DFT results

DFT-r2SCAN predicts that Mo substituting for Si at the coincidence interface of tetragonal MoSi2(110) with TiN(001) (interface area per antisite atom 1.06 nm², commensurate at 6:12 surface cells, 1.7° twist, TiN strains 2.7% / -3.8%) (remark: not checked against measurements; an idealized interface, with no sites tried inside the TiN) has a free-surface segregation energy from a substitutional site in bulk MoSi2 (negative if bound) (antisite atom on the TiN fracture surface) of 1.59 eV.